When the reaction YCl3(OH2)(g) + e⁻ → YCl2(OH2)⁺(g) + Cl(g) + 2e⁻ is calculated with PBE0-D3(BJ)//ωB97X-D3(BJ) (remark: not checked against measurements), the thermochemical threshold energy at 0 K is 11.20 eV. When the reaction Si-O + H2O → Si-OH + H-O of one molecule with one Si-O bond in porous organosilicate glass (SiCOH) with two methyl groups to three Si (modelled as Si27C18O45H54) (at one 1.61 Å bond picked for a low transition state, with the attacked Si bonded to 4 O, and the leaving O to 2 Si at an angle of 148° to the bond, in the product) is calculated with r2SCAN+rVV10 (remark: the glass is a bond-switching model), the Bader charge of the attacked Si is 3.26 e, the Bader charge of the leaving O is -1.50 e, the Bader charge of the molecule's O is -1.48 e and the Bader charge of the transferred H is 0.68 e. We ran r2SCAN with semicore states on an O atom (bonded to 2 Ga and 1 Zn at 1.86 to 1.98 Å) (the higher in coupling of 2 such) in amorphous InGaZnO_x (In/Ga/Zn molar ratio 1/3/2) (sample 4, generated by quenching, no defect introduced) (remark: such values missed their lab check; a learned potential made the glass) and found that its quadrupole coupling C_Q of ¹⁷O is 6.32 MHz. When CH3F/hydroxylated α-Al2O3(0001), bridging OH density 15.3 nm⁻² (adsorbed without dissociation, 0.73/nm²) is calculated with r2SCAN+rVV10, the shortest hydrogen bond (O-H···F, from the surface's H to the acceptor) is 1.96 Å, the largest change in C-F bond length on adsorption is 0.020 Å and the largest change in C-H bond length on adsorption is -0.002 Å. When an O atom (bonded to 1 In and 3 Zn at 1.97 to 2.15 Å) (the higher in coupling of 2 such) in amorphous InGaZnO4 quenched at 270 K/ps (sample 1, generated by quenching, no defect introduced) is calculated with HSE06 on r2SCAN geometries (remark: such values missed their lab check; a learned potential made the glass; the sign means little, as η is near 1), the quadrupole coupling C_Q of ¹⁷O is -2.03 MHz. When acetylacetone (enol) adsorbed on Ru(0001), with a quarter layer of O in hcp hollows (2×2) (adsorbed without dissociation, 0.99/nm²) is calculated with RPA@PBEsol//r2SCAN+rVV10 (remark: not checked against measurements), the adsorption energy (negative if bound) is -1.02 eV. We ran binary-encounter-Bethe (BEB) theory on Hartree-Fock orbitals with an ωB97M-V threshold on gaseous IrOF3 (name: trifluorooxoiridium) (remark: not checked against measurements; Hartree-Fock's electronic state may differ from DFT's) and found that its total electron-impact ionization cross section at 100 eV is 7.91 Å², its total electron-impact ionization cross section at 200 eV is 7.35 Å², its total electron-impact ionization cross section at 500 eV is 4.90 Å² and its total electron-impact ionization cross section at 1000 eV is 3.14 Å². When an In atom (bonded to 5 O; 2.63 Å from the defect) at interstitial H (charge +1; as a hydroxyl; nearest metals Ga at 2.6 Å, In at 2.6 Å, In at 2.6 Å, In at 3.0 Å and Zn at 3.2 Å) in amorphous InGaZnO_x (In/Ga/Zn molar ratio 3/1/1) is calculated with r²SCAN (remark: such values missed their lab check, which had only other elements; a learned potential made the glass), the quadrupole coupling C_Q of ¹¹⁵In is 244 MHz and the field-gradient asymmetry η is 0.54. When interstitial Li in α-quartz GeO2 (space group P3121) is calculated with HSE06 (remark: a lower state may be missing; a further charge may be stable; this method missed its lab check), the highest stable charge is 1 e and the lowest stable charge is 0.00 e. When adsorbed AlCl3 on clean AlN(10-10) (adsorbed without dissociation, 1.08/nm²) is calculated with rev-vdW-DF2//r2SCAN+rVV10 (remark: not checked against measurements; at best metastable, as a reacted form is lower in r2SCAN+rVV10), the adsorption energy (against half a free Al2Cl6 molecule) is -3.34 eV. When the point defect Ti_i in 4H-silicon carbide (space group P6_3mc) (4H polytype, charge 0, spin 1, about Cs symmetry, nucleus: C with 4 Si at 1.88 to 1.89 Å, 4.99 Å from the atom with the most spin, mean of 2 alike) is calculated with PBEsol on HSE06 geometries (remark: the ground state is unsure), the isotropic ¹³C hyperfine coupling a is 8.67 MHz, the axial ¹³C hyperfine coupling b (A∥ = a + 2b) is 0.34 MHz and the net spin on the atom (in its Voronoi cell) is 0.007 electrons. When Br atom elimination from SnCl2Br upon gas-phase electron capture to leave the SnCl2⁻ anion is calculated with ωB97M-V//ωB97X-D3(BJ) (remark: not checked against measurements), the thermochemical threshold energy at 0 K is -0.33 eV. When a shorted thin-film capacitor of wurtzite-structured Al0.67Sc0.33N(0001) with Rh-terminated RhAl(001) as top and bottom electrodes (8-cation-plane alloy film, zigzag-chain minority-cation order, CsCl-type RhAl strained to match, abrupt contacts, single-domain state) is calculated with r2SCAN+rVV10 (remark: not checked against measurements; the electrode is strained by up to 5.3%), the out-of-plane polarization in the film's middle as a share of the bulk's is 94 %. We ran r²SCAN on an O atom (bonded to 2 Ga and 2 Zn; 2.99 Å from the defect) at an O vacancy holding one H (charge +1; as H on metal; the missing O was bonded to 1 In, 1 Ga and 2 Zn; nearest metals Zn at 1.9 Å, Zn at 2.0 Å, Ga at 2.9 Å, Ga at 3.0 Å and In at 3.7 Å) in amorphous InGaZnO_x (In/Ga/Zn molar ratio 4/2/3) (remark: such values missed their lab check; a learned potential made the glass; includes a lasting rearrangement of the glass; the sign means little, as η is near 1) and found that its quadrupole coupling C_Q of ¹⁷O is 2.51 MHz and its field-gradient asymmetry η is 0.97. We ran transition-state theory on r2SCAN+rVV10 on the reaction N-H* + HfCp(NMe2)3 → N-Hf(C5H5)(NMe2)2* + HNMe2 (HfCp(NMe2)3 = (cyclopentadienyl)tris(dimethylamido)hafnium) at a full inhibitor layer of butyltrihydroxysilane (bound by Si(nBu)(OH)3 + NH2* → SiC4H11O3* + NH3; 3.4 per nm²) on NH2/NH-terminated amorphous Si3N4 (4.3 NH2/nm², 4.3 NH/nm²) (1.16 nm² surface unit cell, gas-phase pressure of 10 Pa) (remark: not checked against measurements; from a constrained structure, not a true saddle; its edge-sharing tetrahedra may be unusually reactive; one patch of a glass that a learned potential made; the final products' energy is unknown; the slab has a lower form; with estimated vibrations) and found that its log10 of the net rate per site in s⁻¹, ignoring competing reactions (150 °C) is -77.9, its log10 of the net rate per site in s⁻¹, ignoring competing reactions (250 °C) is -63.8 and its log10 of the net rate per site in s⁻¹, ignoring competing reactions (350 °C) is -54.2. When the reaction Ti(N(CH3)2)2(NH2)* → Ti(HN(CH3)2)(N(CH3)2)(NH)* on N/Ti-terminated TiN(100) is calculated with harmonic transition-state theory on RPBE//rev-vdW-DF2, the log10 of the forward rate constant in s⁻¹ (200 °C) is 2.3, the log10 of the forward rate constant in s⁻¹ (300 °C) is 4.2, the log10 of the forward rate constant in s⁻¹ (400 °C) is 5.6 and the log10 of the backward rate constant in s⁻¹ (300 °C) is 8.2. We ran PBE0-D3(BJ)//ωB97X-D3(BJ) on the gas-phase ion-pair formation e⁻ + MoO2(NEt2) → MoO2⁻ + NEt2⁺ (rearranged) + e⁻ (remark: not checked against measurements) and found that its thermochemical threshold energy at 0 K is 6.91 eV. We ran r2SCAN+rVV10 on polar orthorhombic (Pca21) Hf0.5Zr0.5O2 with Ga on 6.25% of the cation sites and F on 3.12% of the anion sites (stress-free, one quasi-random Hf15Zr15Ga2O62F2 cell, uniform polarization reversal with oxygen crossing the cation planes, through Pbcm) (remark: this method missed its lab check; real films switch at far lower fields) and found that its intrinsic coercive field from the path's steepest slope (forward) is 12.7 MV/cm and its intrinsic coercive field from the path's steepest slope (backward) is 13.0 MV/cm. When Ti(N(CH3)2)3Cp adsorbed on Al-terminated Al3Ti(110) is calculated with detailed balance with unit sticking on optB88-vdW//rev-vdW-DF2 (remark: the same calculation in rev-vdW-DF2 missed its lab check on binding energies), the log10 of the desorption rate constant in s⁻¹ (200 °C) is 8.1, the log10 of the desorption rate constant in s⁻¹ (300 °C) is 10.2 and the log10 of the desorption rate constant in s⁻¹ (400 °C) is 11.6. When a Ga atom (bonded to 4 O; 3.86 Å from the defect) at interstitial H (charge -1; as H on metal; nearest metals In at 1.9 Å, In at 2.0 Å, Zn at 2.8 Å, In at 2.9 Å and Ga at 3.2 Å) in amorphous In-Ga-Zn oxide (In:Ga:Zn = 1:4:1) is calculated with HSE06 on r2SCAN geometries (remark: such values missed their lab check; a learned potential made the glass; usually not the lowest form at this charge), the quadrupole coupling C_Q of ⁷¹Ga is 16.3 MHz. When subsurface N interstitial in Pt(111) (N: 2.1 at./nm², strongest-binding site ≤ 2.15 Å deep) is calculated with RPBE on rescaled rev-vdW-DF2 geometries (remark: the same calculation in rev-vdW-DF2 missed its lab check on pure metals), the absorption energy (N taken from gaseous NH3 minus 3/2 H2, negative if exothermic) is 2.04 eV and the energy relative to N on the surface is 0.72 eV. When a Si atom (in Cl2HSi; bonded to H and 2 Cl, and to O of the surface) of reacted SiHCl3 (split into Cl2HSi (on O and Zr) and Cl (on Zr)) on bare monoclinic ZrO2(-111) (coverage 0.75 per nm²) is calculated with r2SCAN ΔSCF on r2SCAN+rVV10 geometries (remark: its lab check passed, but had no case like this; other products may be lower), the core-level Si 2p3/2 binding energy (from the vacuum level of the adsorbate-free surface, calibrated to one measured line) is 108.19 eV. When an isolated pair of neutral In and Sb atoms (lowest electronic state found, relative to the separate atoms) is calculated with scalar-relativistic CCSD(T) (remark: not checked against measurements), the interaction energy (1.6 Å apart) is 20.64 eV, the interaction energy (1.8 Å apart) is 8.307 eV, the interaction energy (2 Å apart) is 2.764 eV, the interaction energy (2.2 Å apart) is 0.390 eV, the interaction energy (2.4 Å apart) is -0.782 eV and the interaction energy (2.6 Å apart) is -1.222 eV. We ran PBEsol on wurtzite-type Al0.67Sc0.33N doped with silicon on 8.33% of the cation sites and carbon on 8.33% of the anion sites (zero stress, one Al28Sc16Si4C4N44 special quasirandom structure (SQS), single-domain) (remark: not checked against measurements) and found that its piezoelectric constant e33 is 2.97 C/m², its piezoelectric constant e31 is -0.82 C/m², its piezoelectric constant e15 is -0.22 C/m² and its piezoelectric constant e31,f of a clamped film is -2.87 C/m². We ran r2SCAN on PBEsol geometries on randomly placed Si atoms on Hf sites in hafnium monosilicide (space group Pnma) (6.2 defects per 100 lattice sites, i.e. 12% of the Hf sublattice) (remark: many defects may have changed form on relaxing; not fully relaxed) and found that its rough share of the projected density of states at the Fermi level (on Hf) is 80 % and its rough share of the projected density of states at the Fermi level (on Si) is 20 %. We ran RPBE on rescaled r2SCAN geometries on a free-standing 0.84 nm thick (001) film of nickel monosilicide (space group Pnma) (12 atomic layers, Si termination top and bottom, bulk-truncated d12(Si–Ni) = 0.59 Å) (remark: a slightly lower magnetic state may exist) and found that its density of states at the Fermi level is 0.656 states/(eV atom). When a free-standing 0.73 nm thick (11-20) film of tantalum mononitride (space group P-6m2) (5-layer slab) is calculated with r²SCAN (remark: magnetic here, unlike the bulk, perhaps spuriously), the relaxed interlayer spacing (layers 1 and 2 from the top) is 1.334 Å, the relaxed interlayer spacing (layers 2 and 3 from the top) is 1.492 Å and the relaxed interlayer spacing (layers 3 and 4 from the top) is 1.493 Å. We ran B3LYP-D4/C-PCM on the second intermediate in the aqueous cleavage of the Si-N bond of Si(OH)3-N(SiH3)2 (a cluster model of silicon nitride) by HF2⁻ with NH4⁺ (3 further explicit waters, etchant at 1 mol/L, its parts already together, associative path; at this point: adduct) and found that its Si-N distance (bond to the leaving group) is 2.098 Å, its Si-F distance (new bond) is 1.712 Å and its angle between the new bond and the bond to the leaving group is 176 degrees. When an adsorbed indium cluster of 5 atoms on graphene (lowest-energy 2D structure, lying flat) is calculated with r2SCAN+rVV10, the shortest In-In distance within the cluster is 2.86 Å, the shortest distance to a surface C atom is 3.34 Å, the net Bader charge on the cluster is 0.35 e, the net Hirshfeld spin moment on the cluster is 1.2 μB and the adhesion energy against the free cluster frozen in this shape (positive if bound) is 0.86 eV. When the reaction cyclo[CCHCHCHCHCH]* → cyclo[CCCHCHCHCH]* + H* on Ru/Si-terminated CsCl-type RuSi(110) is calculated with RPBE//rev-vdW-DF2, the activation barrier from the adsorbed reactant is 0.74 eV. We ran r2SCAN+rVV10 on rev-vdW-DF2 geometries on an ordered monolayer of the phosphonic acid C4H11O3P (R-PO(OH)2 → RPO3* + H2, R = butyl) on clean copper (111) surface (molecular coverage 5.21 nm⁻², 2 per periodic cell) (remark: not checked against measurements) and found that its work function of the uncoated surface is 4.95 eV. We ran PBE0-D3(BJ)//ωB97X-D3(BJ) on the gas-phase dissociation MoO2Cl(OMe) → MoO2(OMe) + Cl (remark: not checked against measurements) and found that its bond dissociation energy at 0 K is 4.29 eV.